Calculated properties

[DFT-PBEsol] intermetallic MgHfZnCd [Pmmm, #47]: volume = 18.7 Å³/atom
[MEAM (force field)] intermetallic CoNi [P-6m2, #187]: volume = 11.0 Å³/atom